Calculated properties

1. ThSr2O4 [Pbam]: AMSET (on r²SCAN's bands) electron drift mobility in the photodiode 30.9 cm² V⁻¹ s⁻¹, photodiode hole mobility μ_h 4.4 cm² V⁻¹ s⁻¹
2. KSbSe2 [P-1]: AMSET (on r²SCAN's bands) electron drift mobility in the photodiode 11.6 cm² V⁻¹ s⁻¹, photodiode hole mobility μ_h 0.9 cm² V⁻¹ s⁻¹